DFT results

At the r²SCAN+rVV10 level, the etch step (*O)TiF3 + H2O(g) → *OH + TiF3(OH)(g) (H2O breaking the last Ti-O back bond; once the site has reacted with 2 HF; Ti in place of the reacting Si atom; the site also has a dative bond to *OH) on (101)-oriented α-cristobalite SiO<sub>2</sub> with 4.9 single surface silanol groups per square nanometer (cell area 1.63 nm²) shows a highest occupied level of the slab relative to the vacuum level before reaction of -8.22 eV, a vacuum-referenced lowest unoccupied eigenvalue of the slab prior to the step of -3.83 eV, a highest occupied eigenvalue of the reacted slab, referenced to the vacuum level, with no gas-phase products present of -8.09 eV and a lowest unoccupied orbital energy ε<sub>LUMO</sub> of the slab relative to E<sub>vac</sub> (post-step, any volatile product removed) of -1.61 eV.
According to r²SCAN+rVV10, the reaction N-H* + N-B(NH2)2* → (N)2B(NH2)* + NH3 (condensation; following N-H* + BCl3 → N-BCl2* + HCl and then N-BCl2* + NH3 → N-BCl(NH2)* + HCl and then N-BCl(NH2)* + NH3 → N-B(NH2)2* + HCl; the grafted B is bonded to one NH of the surface) on (0001) surface of β-Si<sub>3</sub>N<sub>4</sub> covered with NH<sub>2</sub> (6.0 nm⁻²) and NH (6.0 nm⁻²) (cell area 1.50 nm²) has a highest occupied level of the slab relative to the vacuum level before the reaction of -4.30 eV, a lowest unoccupied eigenvalue of the slab prior to the step (E<sub>vac</sub> = 0) of -0.56 eV, a position of the slab's highest filled level on the vacuum scale following the reaction and release of any volatile product of -4.33 eV and a lowest unoccupied eigenvalue of the final-state slab (E<sub>vac</sub> = 0, any gas-phase product removed) of -0.59 eV.
At the r²SCAN+rVV10 level, the etch step ClF3(g) → ClF2 (on 1 Al and 1 O) + F (on 1 Al) (ClF3 breaking its Cl-F bond) on unpassivated surface of amorphous Al<sub>2</sub>O<sub>3</sub> (cell area 1.11 nm²) (remark: one patch of a glass that a learned potential made) shows a highest occupied level of the slab relative to the vacuum level before reaction of -7.20 eV and a vacuum-referenced lowest unoccupied eigenvalue of the slab prior to the step of -2.90 eV.
At the r²SCAN+rVV10 level, the etch step (*Ge)Ge(OH)3 + H2O(g) + NH3(g) → *GeH + Ge(OH)4(g) + NH3(g) (H2O breaking the last Ge-Ge back bond, with NH3 as the proton's relay; once the site has reacted with 2 H2O) on H/Ge(100)-(2×1) with H-Ge-Ge-H dimers (cell area 1.28 nm²) (remark: its k-points omit Γ, so the gap may be too wide; may include the relief of strain in an etched pit) shows a highest occupied eigenvalue of the reacted slab, referenced to the vacuum level, with no gas-phase products present of -4.94 eV and a lowest unoccupied orbital energy ε<sub>LUMO</sub> of the slab relative to E<sub>vac</sub> (post-step, any volatile product removed) of -3.44 eV.
At the r²SCAN+rVV10 level, the reaction GeH3(g) + H* → GeH4(g) (abstraction by a radical) at a surface Ge atom next to Si on Si(001)-(2×1):H (cell area 2.36 nm²) (remark: its k-points omit Γ, so the gap may be too wide) shows a highest occupied level of the slab relative to the vacuum level before the reaction of -5.38 eV, a lowest unoccupied eigenvalue of the slab prior to the step (E<sub>vac</sub> = 0) of -3.39 eV and a position of the slab's highest filled level on the vacuum scale following the reaction and release of any volatile product of -5.10 eV.